According to DFT-r2SCAN, Nb2C (Pnma) has a surface energy of the lowest termination of the easiest face at the C-rich limit of 2.89 J/m².